Simulation summary

compound	space group	system	functional	V/N [Å³ per atom]
InGaAlN₃ (indium gallium aluminum nitride)	Cc	-	DFT-PBEsol	12.2
MoGeSi	I4mm	-0.75% uniaxial strain along [001]	DFT (LDA)	13.8